Simulation summary

formula, system, theory, remark, "In 3d5/2 binding energy (referenced to the vacuum level of the adsorbate-free surface, calibrated to one measured line) [eV]"
bare InP(110), "surface In atom (bonded to 3 P, and to F of the adsorbate; 0.3 Å below the adsorbate-free surface's top heavy atom) beside the adsorbed product of the step WF6 → WF5* + F*, coverage 0.68 per nm²", HSE06 ΔSCF on r2SCAN+rVV10 geometries, "its lab check passed, but had no case like this; its calibration, in a metal, may not carry over; the product may have lower forms", 449.16